DFT results

PBEsol gives monoclinic Al₂In₂N₃Sb (Pm) a formation energy from the elements of -0.25 eV atom⁻¹.

r2SCAN+D3(BJ)-ATM predicts that NbMo2In9 (Fmmm) has a formation energy from the elements of 0.13 eV atom⁻¹.

LDA predicts that Pt7Cu (Fm-3m) (remark: doubtful: it includes the strain energy of another functional's geometry) has a formation energy from the elements of -0.05 eV atom⁻¹.

HSE06 predicts that In2Ga3As3Bi2 (R3m) has a formation energy from the elements of -0.19 eV atom⁻¹.

LDA predicts that AlTaO4 (F-43m) (remark: doubtful: it includes the strain energy of another functional's geometry) has a formation energy from the elements of -3.12 eV atom⁻¹.

r²SCAN predicts that tetragonal Cs₃O₄Re (I4̄2m) has a formation energy from the elements of -1.82 eV atom⁻¹.

PET-MAD-S 1.6 (machine-learned potential) gives orthorhombic Se₅Te₃Y₄ (Fmm2) a formation energy from the elements of -1.62 eV atom⁻¹.

rev-vdW-DF2 predicts that cubic CaCu₄In (F4̄3m) (remark: doubtful: it includes the strain energy of another functional's geometry) has a formation energy from the elements of -0.19 eV atom⁻¹.

r²SCAN predicts that KCdPO4 (I-4) has a formation energy from the elements of -2.16 eV atom⁻¹.

PET-OMAD-S (machine-learned potential) predicts that Sc2Ga3AlN6 (Cmmm) has a formation energy from the elements of -0.93 eV atom⁻¹.

r²SCAN gives TaNb2Pd6Al3 (Cmmm) a formation energy from the elements of -0.62 eV atom⁻¹.

TM predicts that Zn5S4Te (I-4m2) (remark: doubtful: the cell isn't fully relaxed) has a formation energy from the elements of -0.65 eV atom⁻¹.

PBEsol gives KSeAsS (Cc) a formation energy from the elements of -0.62 eV atom⁻¹.

r2SCAN-L predicts that CaZnSn (P63/mmc) (remark: doubtful: it includes the strain energy of another functional's geometry) has a formation energy from the elements of -0.53 eV atom⁻¹.

PET-OMat-S (machine-learned potential) gives orthorhombic CuPd₂Pt (Cmmm) a formation energy from the elements of -0.11 eV atom⁻¹.

MACE-MPA-0 (machine-learned potential) predicts that hexagonal AuBNb (P6̄2m) has a formation energy from the elements of 0.06 eV atom⁻¹.

r2SCAN+D3(BJ)-ATM+SOC predicts that hexagonal Hf₂N₄TiZr (P6̄m2) has a formation energy from the elements of -1.88 eV atom⁻¹.

LDA predicts that tetragonal LaMnSi (P4/nmm) (remark: doubtful: it includes the strain energy of another functional's geometry) has a formation energy from the elements of -0.42 eV atom⁻¹.

PET-OMat-S (machine-learned potential) predicts that monoclinic Ag₂CuZn (C2/m) has a formation energy from the elements of 0.02 eV atom⁻¹.

LDA predicts that orthorhombic CaO₈SZr₂ (Cmmm) (remark: doubtful: it includes the strain energy of another functional's geometry) has a formation energy from the elements of -2.78 eV atom⁻¹.

LDA gives orthorhombic Al₅CuMoNb (Pmm2) (remark: doubtful: it includes the strain energy of another functional's geometry) a formation energy from the elements of -0.32 eV atom⁻¹.

vdW-DF-cx gives tetragonal BrCdCl₂K (P4/mmm) a formation energy from the elements of -1.49 eV atom⁻¹.

OFR2 predicts that orthorhombic AuGeSr₂ (Amm2) (remark: doubtful: it includes the strain energy of another functional's geometry) has a formation energy from the elements of -0.64 eV atom⁻¹.

TM predicts that Sc2MgO4 (R3m) has a formation energy from the elements of -3.27 eV atom⁻¹.

MACE-MPA-0 (machine-learned potential) gives α-strontium aluminate a formation energy from the elements of -3.21 eV atom⁻¹. In experiments on it, the formation enthalpy is -2338.9 kJ/mol (α, 298 K).

OFR2 gives trigonal Al₃PSb₂ (P3m1) a formation energy from the elements of -0.29 eV atom⁻¹.

PBEsol predicts that tetragonal CsO₂RbZn (I4mm) has a formation energy from the elements of -1.29 eV atom⁻¹.

r²SCAN gives AuCu2 (C2/m) a formation energy from the elements of -0.02 eV atom⁻¹.

r2SCAN+D4 gives tetragonal In₂SSe₂ (I4₁md) (remark: doubtful: it includes the strain energy of another functional's geometry) a formation energy from the elements of -0.66 eV atom⁻¹.

r²SCAN predicts that ZrVSb (I4/mmm) has a formation energy from the elements of -0.54 eV atom⁻¹.

LDA gives monoclinic MnS₆V₂ (C2/m) (remark: doubtful: it includes the strain energy of another functional's geometry) a formation energy from the elements of -0.99 eV atom⁻¹.

PET-OMAD-S+D3(BJ) (machine-learned potential) predicts that BaSrMgAs2 (Cmc21) has a formation energy from the elements of -1.10 eV atom⁻¹.